formula & symmetry & method & remark & formation energy from the elements [eV atom⁻¹] & observed \\
\hline
Nb3WSe8 & Imm2 & SevenNet-0 (machine-learned potential) & doubtful: it includes the strain energy of another functional's geometry & -0.77 & - \\
In5Al2NAs6 & Imm2 & DFT-LDA & doubtful: it includes the strain energy of another functional's geometry & -0.19 & - \\
monoclinic Mo2Ta2Se7Te & Pm, No. 6 & r²SCAN+rVV10 & doubtful: it includes the strain energy of another functional's geometry & -0.73 & - \\
rhombohedral ordered Cd0.5Zn0.5S & R3m, No. 160 & DFT (PBEsol) & - & -0.69 & - \\
cubic ZrHfSrBaO6 & F-43m, No. 216 & MACE-MPA-0 (machine-learned potential) & - & -3.44 & - \\
monoclinic Ag5LaBa2Te6 & C2/m, No. 12 & MACE-MPA-0 (machine-learned potential) & - & -0.89 & - \\
trigonal Ru2Rh & P-3m1, No. 164 & MACE-MPA-0 (machine-learned potential) & - & 0.07 & - \\
Ti4CoNi3Si4 & Pm & DFT (PBEsol) & doubtful: it includes the strain energy of another functional's geometry & -0.89 & - \\
Mg2GeSiO6 & R3 & r2SCAN meta-GGA & - & -2.64 & - \\
tetragonal TiZr2HfO8 & I-42m, No. 121 & optB88-vdW & doubtful: it includes the strain energy of another functional's geometry & -3.69 & - \\
Pb7C & Amm2 & r²SCAN+SOC & doubtful: it includes the strain energy of another functional's geometry & 0.50 & - \\
orthorhombic GaCuSSe & Pmm2, No. 25 & rSCAN & doubtful: it includes the strain energy of another functional's geometry & -0.64 & - \\
orthorhombic lead zirconate (PbZrO3) & Amm2, No. 38 & r²SCAN+rVV10 & doubtful: it includes the strain energy of another functional's geometry & -2.82 & - \\
cubic TaBaO3 & Pm-3m, No. 221 & SevenNet-0 (machine-learned potential) & - & -2.91 & - \\
monoclinic AlGa2InAs4 & Cm, No. 8 & DFT-LDA & - & -0.32 & - \\
tetragonal Sn3CuO4 & P4mm, No. 99 & PBE+D3(BJ) & - & -1.10 & - \\
Hf4CN3 & R-3m & PET-MAD-S 1.6 (machine-learned potential) & - & -1.75 & - \\
PtTe & P42/mmc & WC & - & 0.08 & - \\
Cd2SbTaAs4 & Pmm2 & PET-OMAD-S+D3(BJ) (machine-learned potential) & - & 0.24 & - \\
trigonal RuHfN2 & P-3m1, No. 164 & PET-OMat-S (machine-learned potential) & - & -0.49 & - \\
tetragonal SnSrBa2H8 & P4mm, No. 99 & PBE+D3 & doubtful: it includes the strain energy of another functional's geometry & -0.33 & - \\
rhombohedral Sb10S3 & R-3m, No. 166 & r²SCAN+rVV10 & doubtful: it includes the strain energy of another functional's geometry & -0.08 & - \\
tetragonal TiHfPb2O6 & P4/mmm, No. 123 & DFT (PBE) & - & -2.42 & - \\
tetragonal trititanium aluminide (Ti3Al) & I4/mmm, No. 139 & DFT (PBE) & - & -0.25 & Ti3Al (P63/mmc): formation enthalpy -100.4 kJ/mol, or -0.2602 eV/atom (300 K) \\